DFT results

[r²SCAN] beryllium (Be) (space group P6_3/mmc), under uniaxial tension along [10-10], all other stress components relaxed: distance between the Be-Be neighbours that the load stretches most (at 27.5% tensile strain) = 2.737 Å